Computed values

r2SCAN ΔSCF on r2SCAN+rVV10 geometries gives a Zn atom (in C2H5Zn; bonded to C, and to 2 O of the surface) of the adsorbed product of the step O-H* + ZnEt2 → O-ZnEt* + C2H6 on hydroxylated wurtzite ZnO(10-10) (OH_t 3.0 nm⁻², OH_br 3.0 nm⁻², H₂O 3.0 nm⁻²) (coverage 0.75 per nm²) (remark: its lab check passed, but had no case like this; its calibration, in a metal, may not carry over; the product may have lower forms) a core-level Zn 2p3/2 binding energy (from the vacuum level of the adsorbate-free surface, calibrated to one measured line) of 1026.69 eV.